1. ZnTe (F-43m) with In replacing 3.12% of the Zn atoms (5.6×10²⁰ cm⁻³), periodic array of neutral dopants, at the undoped r2SCAN+rVV10 lattice, no spin-orbit coupling: LAK on r2SCAN geometries (remark: not checked against measurements) mean energy of the minority-spin In s level in the conduction band (above the valence band edge) 2.41 eV, bottom of the minority-spin In s level in the conduction band (above the valence band edge) 2.19 eV, top of the minority-spin In s level in the conduction band (above the valence band edge) 2.53 eV, filling of the minority-spin In s level in the conduction band 0.0 %, share on In of the minority-spin In s level in the conduction band 34 %